First-principles data

bare Mo(110), surface Mo atom (bonded to 10 Mo, and to F of the adsorbate; level with the adsorbate-free surface's top heavy atom; one of 4 alike) beside intact adsorbed MoF6, coverage 0.89 per nm² | r2SCAN ΔSCF on r2SCAN+rVV10 geometries (remark: its lab check passed, but had no case like this; at best metastable, as a reacted form is lower) | molybdenum 3d5/2 electron binding energy below the Fermi level after calibration against a single experimental peak: 227.81 eV | Mo 3d5/2 BE shift from the substrate signal: -0.09 eV | initial-state component of the Mo 3d5/2 binding energy shift with respect to the substrate line: 0.07 eV | final-state relaxation term in BE(Mo 3d5/2) − BE(substrate Mo 3d5/2): -0.16 eV